First-principles data

Crystal, Space group, Case, Method, Result, expt.
B6P, R-3m, +2.4% biaxial strain in the (0001) plane, PET-OMat-S (machine-learned potential), average lattice thermal conductivity at 300 K 140.2 W/(m·K); in-plane (⊥ c) lattice thermal conductivity at 300 K 146.5 W/(m·K); phonon thermal conductivity along the c-axis at 300 K 127.6 W/(m·K); mean κ_lat of the monoisotopic crystal at T = 300 K 155.2 W/(m·K), "unstrained B6P (R-3m): thermal conductivity = 0.38 W/(cm K) (polycrystal, 298 K, impure oligocrystalline sample); unstrained B6P (rhombohedral, R-3m): thermal conductivity = 0.38 W/(cm K), or 38 W/(m K); unstrained B6P (boron carbide type, R-3m): thermal conductivity = 38 W/(m K) (polycrystal, 300 K)"
Ga2AlP3, "I-4m2, no. 119", -, PET-OMAD-S (machine-learned potential), average lattice thermal conductivity at 300 K 42.85 W/(m·K); in-plane (⊥ c) lattice thermal conductivity at 300 K 46.12 W/(m·K); mean κ_lat of the monoisotopic crystal at T = 300 K 43.89 W/(m·K), -